Calculated properties

With ωB97M-V//ωB97X-D3(BJ), we obtain for the gas-phase dissociative electron attachment e⁻ + P(OEt)3 → P(OEt)2⁻ + OEt (remark: not checked against measurements; a structure keeps a stray imaginary mode) a thermochemical threshold at 0 K of 3.33 eV.
With r2SCAN-D4//ωB97X-D3(BJ), we obtain for the gas-phase dissociative electron attachment e⁻ + SnMe3(dmae) → SnMe3⁻ + dmae (dmae: 2-dimethylaminoethoxo) (remark: not checked against measurements) a thermochemical threshold at 0 K of 1.66 eV.
With CCSD(T)//ωB97X-D3(BJ), we obtain for the gas-phase dissociative ionization e⁻ + GeHMe3 → GeHMe2 + CH3⁺ + 2 e⁻ (remark: not checked against measurements) a thermochemical threshold at 0 K of 13.24 eV.
With PBE0-D3(BJ)//ωB97X-D3(BJ), we obtain for the gas-phase dissociative ionization e⁻ + W(O)Me → WMe + O⁺ + 2 e⁻ (remark: not checked against measurements) a thermochemical threshold at 0 K of 20.91 eV.
With PBE0-D3(BJ)//ωB97X-D3(BJ), we obtain for the gas-phase dissociative electron attachment e⁻ + C3H8 → C2H5⁻ + CH3 (parent molecule: propane) (remark: not checked against measurements) a thermochemical threshold at 0 K of 4.04 eV.
Calculations on the gas-phase dissociative ionization e⁻ + Zr(NEtMe) → Zr⁺ + NEtMe + 2 e⁻ with PBE0-D3(BJ)//ωB97X-D3(BJ) (remark: not checked against measurements; a ground state's spin is unsure; an atom's spin-orbit lowering may be too small) yield a thermochemical threshold at 0 K of 9.80 eV.
Calculations on the gas-phase dissociative electron attachment e⁻ + Ir(allyl)(CO)3 → Ir(allyl)(CO)2⁻ + CO with PBE0-D3(BJ)//ωB97X-D3(BJ) (remark: not checked against measurements) yield a thermochemical threshold at 0 K of 0.26 eV.
With PBE0-D3(BJ)//ωB97X-D3(BJ), we obtain for NH2⁻ formation from MoF2(NH2) by gas-phase DEA with loss of neutral MoF2 (remark: not checked against measurements) a thermochemical threshold at 0 K of 3.16 eV.
Calculations on the gas-phase dissociative ionization e⁻ + AlCpH2 → AlCpH + H⁺ + 2 e⁻ with B2GP-PLYP-D3(BJ)//ωB97X-D3(BJ) (remark: not checked against measurements) yield a thermochemical threshold at 0 K of 16.85 eV.
Calculations on the gas-phase dissociative ionization e⁻ + SeH(vinyl) → Se(vinyl)⁺ (rearranged) + H + 2 e⁻ with PBE0-D3(BJ)//ωB97X-D3(BJ) (remark: not checked against measurements; a ground state's spin is unsure) yield a thermochemical threshold at 0 K of 11.49 eV.
With B2GP-PLYP-D3(BJ)//ωB97X-D3(BJ), we obtain for the gas-phase electron-impact dissociative ionization CF2CFCF2 + e⁻ → F⁺ + CF2CFCF + 2e⁻ (parent molecule: pentafluoroallyl radical) (remark: not checked against measurements) a thermochemical threshold at 0 K of 21.66 eV.
With PBE0-D3(BJ)//ωB97X-D3(BJ), we obtain for the gas-phase electron-impact dissociative ionization SiHF3 + e⁻ → H⁺ + SiF3 + 2e⁻ (remark: not checked against measurements) a thermochemical threshold at 0 K of 17.68 eV.
With PBE0-D3(BJ)//ωB97X-D3(BJ), we obtain for the gas-phase dissociative electron attachment e⁻ + BCl2(OEt) → BCl(OEt) + Cl⁻ (remark: not checked against measurements) a thermochemical threshold at 0 K of 1.55 eV.
With B2GP-PLYP-D3(BJ)//ωB97X-D3(BJ), we obtain for the gas-phase ion-pair formation e⁻ + AlMe2(StBu) → AlMe2⁺ + StBu⁻ + e⁻ (remark: not checked against measurements) a thermochemical threshold at 0 K of 8.08 eV.
With PBE0-D3(BJ)//ωB97X-D3(BJ), we obtain for the gas-phase dissociative ionization e⁻ + SbH2Me → SbH2⁺ + CH3 + 2 e⁻ (remark: not checked against measurements) a thermochemical threshold at 0 K of 11.09 eV.
With B2GP-PLYP-D3(BJ)//ωB97X-D3(BJ), we obtain for the gas-phase electron-impact dissociative ionization CFClBrI + e⁻ → Cl⁺ + CFBrI + 2e⁻ (remark: this method's mean absolute error is over its lab check's limit) a thermochemical threshold at 0 K of 15.95 eV.
With CCSD(T)//ωB97X-D3(BJ), we obtain for the dipolar dissociation (DD) channel e⁻ + SeCl2 → Cl⁻ + [SeCl]⁺ + e⁻ (gas phase) (remark: not checked against measurements) a thermochemical threshold at 0 K of 8.24 eV.
Calculations on dissociative electron attachment to gas-phase HfFCl2 yielding HfCl2⁻ + F with CCSD(T)//ωB97X-D3(BJ) (remark: not checked against measurements) yield a thermochemical threshold at 0 K of 5.39 eV.
With B2GP-PLYP-D3(BJ)//ωB97X-D3(BJ), we obtain for the gas-phase dissociative ionization e⁻ + Al(C5Me5)Me → Al(C5Me5)⁺ + CH3 + 2 e⁻ (remark: not checked against measurements) a thermochemical threshold at 0 K of 8.04 eV.
With PBE0-D3(BJ)//ωB97X-D3(BJ), we obtain for the gas-phase electron-impact dissociative ionization SFBr + e⁻ → F⁺ + SBr + 2e⁻ (remark: not checked against measurements) a thermochemical threshold at 0 K of 20.78 eV.
With r2SCAN-D4//ωB97X-D3(BJ), we obtain for the gas-phase dissociative ionization e⁻ + PhNHMe → C6H6N⁺ (SMILES [NH]c1ccccc1) + CH3 + 2 e⁻ (parent molecule: N-methylaniline) a thermochemical threshold at 0 K of 10.91 eV.
With r2SCAN-D4//ωB97X-D3(BJ), we obtain for the gas-phase dissociative electron attachment e⁻ + SiCl(NMe2)3 → SiCl(NMe2)2 + NMe2⁻ (remark: not checked against measurements) a thermochemical threshold at 0 K of 3.40 eV.
With r2SCAN-D4//ωB97X-D3(BJ), we obtain for the gas-phase dissociative ionization e⁻ + GeCl3(NEt2) → GeCl2(NEt2)⁺ + Cl + 2 e⁻ (remark: not checked against measurements) a thermochemical threshold at 0 K of 10.94 eV.
With CCSD(T)//ωB97X-D3(BJ), we obtain for the dipolar dissociation (DD) channel e⁻ + WCl2Br → Br⁻ + [WCl2]⁺ + e⁻ (gas phase) (remark: not checked against measurements) a thermochemical threshold at 0 K of 8.47 eV.